{"compound": "Ba3Te2Se", "space_group": "No. 71", "system": "electrons", "method": "HSE06 + spin-orbit coupling", "600 K Seebeck coefficient when doped to 1e+18 carriers per cubic centimeter [uV/K]": -578, "600 K Seebeck coefficient when doped to 1e+19 carriers per cubic centimeter [uV/K]": -381, "600 K Seebeck coefficient when doped to 1e+20 carriers per cubic centimeter [uV/K]": -192, "600 K Seebeck coefficient when doped to 1e+21 carriers per cubic centimeter [uV/K]": -59}